| Compound | System | Method | Remark | Formation energy (reference species: SiH₄(g), H₂(g)) [eV] | ΔE_ads relative to the clean surface (positive = weaker adsorption) [eV] |
|---|---|---|---|---|---|
| adsorbed SiH₃ on Ru(0001) with preadsorbed O at 11.8 atoms/nm² | 1.02 nm² cell | rev-vdW-DF2 | this method missed its lab check on clean surfaces | -0.83 | 1.77 |